Mg2LaSmCu4 (space group No. 187), uniaxially strained by +1% along [0001] by HSE06 → magnetic moment 0.77 μB per atom
CoNi3Al4 (space group P4/mmm) by r2SCAN+SOC → magnetic moment 0.16 μB per atom
Co5Cu (space group No. 187) by r2SCAN → magnetic moment 1.47 μB per atom
Co3CuIn2 (space group No. 156), at 4.5 gigapascals by PBEsol → magnetic moment 0.75 μB per atom